Calculated properties

orthorhombic NbTi₃Ge₈ (C222), substitutional tungsten impurity at the titanium site (W(Ti)) (site 2 of 2), 1 in every 6 substituted | r2SCAN | substitution energy E_sub: 2.0 eV
Pt2CuAl (P4/mmm), Sn substituting for Al, 1 in 8 | r2SCAN+SOC (remark: doubtful: it includes the strain energy of another functional's geometry) | substitution energy E_sub: 1.8 eV
tetragonal Ni₂HfSi₂ (I4/mmm), substitutional molybdenum impurity at the nickel site (Mo(Ni)), 1 in every 10 substituted | r2SCAN+rVV10 | substitution energy E_sub: 2.0 eV
orthorhombic AuNi₃Zr₈ (C222), substitutional copper impurity at the nickel site (Cu(Ni)) (site 1 of 3), 1 in every 9 substituted | MACE-MPA-0 (machine-learned potential) | substitution energy E_sub: 0.7 eV